Computed values

[HSE] β-gallium oxide, Zn_Ga-Ge_Ga pair, charge +1, spin 1/2, on the Ga site with 4 O at a mean 1.84 Å and the Ga site with 4 O at a mean 1.84 Å, about C1 symmetry, nucleus: Ga with 6 O at 1.93 to 2.07 Å, 2.03 Å from the atom with the most spin (remark: the sign means little, as η is near 1): quadrupole coupling eQVzz/h of ⁶⁹Ga = 11.1 MHz, field-gradient asymmetry η = 0.93
[DD-PBE0 on HSE06 geometries] wurtzite GaN (P63mc), Fe on Ga's site next to interstitial N, charge -1, spin 3/2, about Cs symmetry, nucleus: Ga with 4 N at 1.86 to 1.94 Å, 3.35 Å from the atom with the most spin, mean of 2 alike: quadrupole coupling eQVzz/h of ⁶⁹Ga = -14.5 MHz, net spin on the atom (in its Voronoi cell) = 0.003 electrons